First-principles data

Compound & Symmetry & System & Method & Remark & Formation energy [eV] \\
\hline
gillardite (H₆Cu₃NiO₆Cl₂) & - & Niᵢ⁰, 36-atom simulation cell, with respect to the elemental phases & DFT-PBEsol & doubtful: the cells may be in different spin or electronic states, so their differences needn't come from the stated change & 1.1 \\
La2Rh3AuGa4 & P-4m2 & neutral La vacancy, 30-atom cell, from the pure elements & DFT-r2SCAN & - & 4.0 \\
cubic ScCu₆O₈ & Fm3̄m & Vac_Sc⁰, 60-atom simulation cell, with respect to the elemental phases & DFT-PBEsol & - & 11.2 \\
trigonal ordered SnS₁.₅Te₀.₅ & P3m1 & Vac_Te⁰, 24-atom simulation cell, with respect to the elemental phases & r2SCAN-L & doubtful: it includes the strain energy of another functional's geometry & 0.4 \\
Ba2Al4Si3Ge & P-4m2 & neutral Al vacancy (site 1 of 3), 30-atom cell, from the pure elements & optB88-vdW & doubtful: it includes the strain energy of another functional's geometry & -0.2 \\
HgGeTe & P3m1 & neutral Ge vacancy, 27-atom cell, from the pure elements & r2SCAN+SOC & doubtful: it includes the strain energy of another functional's geometry & 0.3 \\
Ca3PtGa3Sn2 & P31m & neutral Sn-on-Ga antisite, 27-atom cell, from the pure elements & r2SCAN+SOC & doubtful: it includes the strain energy of another functional's geometry & 0.0 \\
BaIr & P63/mmc & neutral Ir vacancy (site 1 of 2), 32-atom cell, Ir-rich & DFT-PBEsol & - & 1.4 \\
Sn3Ge2SiN8 & Cm & neutral N vacancy (site 6 of 6), 28-atom cell, from the pure elements & PET-OMAD-S (machine-learned potential) & - & 1.3 \\
trigonal ZrTi₂Sn₂S₁₀ & P3m1 & Zr_Ti⁰ (site 2 of 2), 45-atom simulation cell, with respect to the elemental phases & rVV10 & - & -1.0 \\
triclinic Ga₆NP₃As₂ & P1 & Vac_As⁰ (site 1 of 2), 24-atom simulation cell, with respect to the elemental phases & N12 & doubtful: it includes the strain energy of another functional's geometry & 2.2 \\
tetragonal Ti₅Al₁₁ & P4mm & Vac_Ti⁰ (site 4 of 5), Ti-rich environment, 32 atoms per supercell & DFT-r2SCAN & - & 2.0 \\
Ag5Se & P-62m & neutral Se vacancy, 36-atom cell, Ag-rich & MACE-MPA-0 (machine-learned potential) & - & 0.8 \\
Nb2CuCS2 & P3m1 & neutral Cu-on-Nb antisite (3-fold site), 24-atom cell, from the pure elements & DFT-HSE06 & doubtful: it includes the strain energy of another functional's geometry & 4.0 \\
hexagonal Ni₂Sn₃ & P6₃/mmc & Vac_Ni⁰, Sn-rich environment, 30 atoms per supercell & r2SCAN+SOC & - & 0.6 \\
orthorhombic Ti₃InO & Cmcm & Ti_In⁰, 30-atom simulation cell, with respect to the elemental phases & vdW-DF2 & doubtful: it includes the strain energy of another functional's geometry & -0.2 \\
ZrNi3Ge2Si2 & Pm & neutral Ge vacancy (6-fold site), 32-atom cell, from the pure elements & DFT-PBEsol & - & 0.3 \\
monoclinic Ba₃Rh₇B₂ & C2/m & Vac_Ba⁰ (20-fold site), 36-atom simulation cell, with respect to the elemental phases & DFT-PBEsol & - & 2.8 \\
monoclinic Sc₂Au₂Zn₃ & C2/m & Vac_Sc⁰, 28-atom simulation cell, with respect to the elemental phases & DFT-PBEsol & - & 2.9 \\
monoclinic Ge₂Si₉C & Cm & Si_Ge⁰ (site 1 of 2), 48-atom simulation cell, with respect to the elemental phases & DFT-HSE06 & doubtful: it includes the strain energy of another functional's geometry & -0.1 \\
rhombohedral V₉W₄ & R3̄m & Va_W⁰ (15-fold site), V-rich environment, 52 atoms per supercell & DFT-r2SCAN & - & 5.0 \\
trigonal Sr₃Ag₂Zn₂P₄ & P3̄m1 & Vac_Ag⁰, 33-atom simulation cell, with respect to the elemental phases & MACE-MPA-0 (machine-learned potential) & - & 0.4 \\
trigonal ScPdSi & P31m & Scᵢ⁰, 27-atom simulation cell, with respect to the elemental phases & DFT-PBEsol & - & 3.4 \\
hexagonal Mg₃Rh₂NiIn₃ & P6̄2m & Mg_Rh⁰, 27-atom simulation cell, with respect to the elemental phases & DFT-HSE06 & doubtful: it includes the strain energy of another functional's geometry & 1.4 \\
monoclinic InGa₂PAs₂ & Cm & Vac_Ga⁰ (next to 2 As and 2 P), 36-atom simulation cell, with respect to the elemental phases & r2SCAN+D3(BJ) & doubtful: it includes the strain energy of another functional's geometry & 4.2 \\
hexagonal SrRh₆As₄ & P6̄m2 & Vac_Rh⁰ (11-fold site), 33-atom simulation cell, with respect to the elemental phases & MACE-MPA-0 (machine-learned potential) & - & 1.3 \\
Cs2WClBr5 & I4mm, #107 & neutral tungsten-on-bromine antisite (site 1 of 2), pure-element reservoirs, 36-atom supercell & DFT-PBEsol & - & 6.7 \\
trigonal ordered HfTaS₂.₅Se₁.₅ & P3m1 & Se_S⁰ (site 5 of 5), 36-atom simulation cell, with respect to the elemental phases & r2SCAN+D3(BJ) & - & 0.4 \\
tetragonal CrPd₄Au₄ & I4/mmm & Cr_Pd⁰, 27-atom simulation cell, with respect to the elemental phases & MACE-MPA-0 (machine-learned potential) & not the ground state & 0.5 \\
CoNi3 & P-6m2 & neutral Ni vacancy (next to 12 Ni), 36-atom cell, Ni-rich & DFT-PBEsol & - & 1.7 \\
monoclinic HfMoPt₄Si₆ & Pm & Vac_Pt⁰ (site 1 of 4), 24-atom simulation cell, with respect to the elemental phases & DFT-HSE06 & doubtful: it includes the strain energy of another functional's geometry & 3.3 \\
tetragonal Mg₄La₅Al & P4/mmm & Mg_Al⁰, 40-atom simulation cell, with respect to the elemental phases & MACE-MPA-0 (machine-learned potential) & - & 0.4 \\